First-principles data

When NaLi₃Cl₃Br [Pm3̄m] is calculated with BEEF-vdW, the energy of mixing from Li4Cl3Br and Na4Cl3Br in the Pm-3m structure is 19.27 meV/atom, the Poisson's ratio (Hill average) is 0.228, the longitudinal speed of sound in a polycrystal is 4.740 km/s, the transverse speed of sound in a polycrystal is 2.814 km/s and the elastic Debye temperature is 343.4 K.